Calculated properties

HISS run on LaRh2Ge2 (I4/mmm) finished: calculated VBM–CBM gap = 0.00 eV
DFT-r2SCAN run on Mg2Zn3Se4Te (Imm2), 6 GPa finished: calculated VBM–CBM gap = 2.13 eV
rMS-RPBEl run on HfAl2Mn3 (P4/mmm) finished: calculated VBM–CBM gap = 0.00 eV
r²SCAN+rVV10 run on V4CoAg (P4/mmm) finished: calculated VBM–CBM gap = 0.00 eV
DFT-HSE06 run on TaNb2Pd6Al3 (Cmmm) finished: calculated VBM–CBM gap = 0.00 eV
evGW0@PBEsol run on SrAg2S2 (P-3m1) finished: calculated VBM–CBM gap = 1.69 eV
HSE03 run on AgPtPd2 (P4/mmm), in the unit cell of MgPtPd2 finished: calculated VBM–CBM gap = 0.00 eV
HSE12s run on LaY2In (P4/mmm) finished: calculated VBM–CBM gap = 0.00 eV